Calculated properties

Calculations on InB2AlP4 (space group Amm2) with r²SCAN yield a computed band gap of 0.66 eV.

Calculations on Cd₃F₂Br₂Cl₂ (space group Fmmm, orthorhombic) (+1% [010] uniaxial strain) with HSE06@PBE yield a computed lowest direct band-gap energy E_dir of 3.508 eV.

Calculations on Ir₃Co₃Al₂ (space group P-6m2, hexagonal) with LDA yield an electronic DOS in a window of about ±0.2 eV centered on the Fermi energy of 1.402 states/eV per atom, a spin polarization P close to the Fermi level of -26.47 % and a largest single-site spin moment (m_max) of 0.498 μ_B.

Calculations on Zn₂SiGeP₄ (space group Pc, monoclinic) with MACE-MPA-0 (machine-learned potential) (remark: without LO-TO splitting) yield a top zone-centre optical mode of 422 1/cm.